Within HSE06, C in place of Si at the interface of C49-TiSi2(021) on Si(110) (1.19×10¹⁴ per cm²) (remark: an idealized interface; the same calculation in r2SCAN failed its lab check) is found to have an electron injection barrier at the contact of 0.56 eV and a p-type SBH of 0.59 eV.
Pmc21 AlInN2(100) [wurtzite (11-20)] on Pnma LaYO3(110) was studied in r2SCAN+rVV10, where its interface separation energy equals 2.43 J m⁻², its shortest distance across the interface equals 1.77 Å and its dipole-induced potential shift at the interface equals 2.82 eV.
GeO₂ (100) [P4₂/mnm] deposited on Rb₂HgO₂ (001) [I4/mmm] was studied in r2SCAN+rVV10 with HSE06 band edges, where its valence-band edge of GeO₂ above that of Rb₂HgO₂ equals -3.21 eV and its conduction-band edge of GeO₂ above that of Rb₂HgO₂ equals -2.86 eV.
Within r2SCAN+rVV10, P6/mmm YCu5(10-10) on I41/amd TiO2(101) is found to have a shortest distance across the interface of 2.01 Å and a dipole-induced potential shift at the interface of -1.55 eV.
Pm-3m TmAu(110) on P-6m2 InSe(0001) was studied in r2SCAN+rVV10 with HSE06 band edges (remark: this method failed a lab check: a barrier's change between two metals on one substrate; 4f levels left out), where its electron Schottky barrier equals 0.95 eV and its hole Schottky barrier equals 0.15 eV.
Within r2SCAN+rVV10 with dielectric-dependent hybrid r2SCAN band edges, BeS (111)B [F-43m] deposited on BAs (111)A [F-43m], lattice match 2 (remark: not checked against measurements) is found to have a valence-band edge of BeS above that of BAs of -3.28 eV and a conduction-band edge of BeS above that of BAs of -0.34 eV.
Within dielectric-dependent PBE0, the a-Sc₀.₉Nd₀.₁O₁.₅–GaN interface (remark: a learned potential made the glass; 4f levels left out) is found to have a theoretical Eg,ins of 5.832 eV.
ScNi on H-terminated diamond (110) was studied in r2SCAN, where its interfacial energy σ equals 0.54 J m⁻².
Ru (0001) [P6₃/mmc]/Bi₂MgO₆ (101) [P4₂/mnm] was studied in r2SCAN+rVV10 (remark: this method failed a lab check: work of separation), where its interface separation energy equals 4.30 J m⁻².
TbTe (100) [Fm-3m]/LiTa₃O₈ (010) [C2/c] was studied in r2SCAN+rVV10 (remark: this method failed a lab check: work of separation), where its interface separation energy equals 1.31 J m⁻².
1L SnSe₂ on a W (100) electrode was studied in r2SCAN+rVV10 with HSE06 band edges (remark: the sheet didn't stay whole; this method failed a lab check: a barrier's change between two contacts, against spectra), where its electron Schottky barrier equals 0.27 eV and its hole Schottky barrier equals 1.165 eV.
Within r2SCAN+rVV10, Pbam Ru5Si3(110) on P-4m2 InGaSb2(100) [zincblende (110)] is found to have a shortest distance across the interface of 2.47 Å and a dipole-induced potential shift at the interface of 0.03 eV.
Within r2SCAN+rVV10, Pb₃O₄ (100) [Pbam]/BAs (110) [F-43m] is found to have an interface separation energy of 2.31 J m⁻², a shortest distance across the interface of 1.34 Å and a dipole-induced potential shift at the interface of -0.25 eV.
Within r2SCAN with HSE06 band edges, ErAs on BP (110) (remark: this method failed a lab check: a barrier's change between two contacts on one III–V crystal; this method failed a lab check: a barrier's change between two nitrides or other such compounds on Si or Ge; 4f levels left out) is found to have an electron Schottky barrier of 1.36 eV and a hole Schottky barrier of 0.59 eV.
Mg₂PN₃ (100) [Cmc2₁] deposited on Na₃P (0001) [P6₃/mmc] was studied in r2SCAN+rVV10 with HSE06 band edges, where its valence-band edge of Mg₂PN₃ above that of Na₃P equals -0.99 eV and its conduction-band edge of Mg₂PN₃ above that of Na₃P equals 3.00 eV.
Within r2SCAN+rVV10 with HSE06 band edges, CsF (100) [Fm-3m] deposited on Lu₂SiO₅ (10-1) [C2/c] is found to have a valence-band edge of CsF above that of Lu₂SiO₅ of -0.50 eV and a conduction-band edge of CsF above that of Lu₂SiO₅ of 0.33 eV.
Within r2SCAN+rVV10 with HSE06 band edges, a TbTe (100) [Fm-3m]/HfO₂ (111) [Fm-3m] stack (remark: this method failed a lab check: a barrier's change between two metals on one substrate; 4f levels left out) is found to have an electron Schottky barrier of 0.35 eV and a hole Schottky barrier of 5.08 eV.
Within r2SCAN+rVV10 with HSE06 band edges, a PtTeSe/Cu₂WS₄ van der Waals heterostructure is found to have a conduction-band edge of PtTeSe above that of Cu₂WS₄ of -0.659 eV.
Within r2SCAN, Hf on Ga2AsP(110) is found to have an interfacial energy σ of -0.75 J m⁻².
Zr₅Si₃ on Si (001), with Ca segregation was studied in r2SCAN, where its interfacial energy σ equals 0.70 J m⁻².
a film of Ir (111) on SiO₂ (001) (α-cristobalite type) was studied in r2SCAN+rVV10, where its equilibrium interface separation deq equals 1.89 Å.
Within dielectric-dependent PBE0, the a-Tm₂O₃–1L WSe₂ interface (remark: a learned potential made the glass; this method failed its lab check; 4f levels left out) is found to have a theoretical Eg,ins of 5.657 eV.
a film of Pd (001) on ilmenite-structured MgTiO₃ (10−14) was studied in r2SCAN+rVV10 (remark: this method failed a lab check: a work of adhesion's change between two substrates), where its work of interfacial separation per unit area equals 1.14 J m⁻², its min(W_sep, 2γ_metal) equals 1.14 J m⁻² and its Young–Dupré contact angle equals 117 deg.
Within r2SCAN+rVV10 with HSE06 band edges, I4/mmm WSi2(001) on I4/mmm Cs2HgO2(001) (remark: this method failed a lab check: a barrier's change between two metals on one substrate) is found to have an electron Schottky barrier of 2.65 eV and a hole Schottky barrier of 0.76 eV.